CaO8SnSrTi2 [Cm] was studied in rigid-ion Morse (force field) (remark: doubtful: the cell and its end members may not have kept one structure), where its energy of mixing from Ca2Ti2SnO8 and Sr2Ti2SnO8 in the C2/m structure equals 9.202 meV/atom.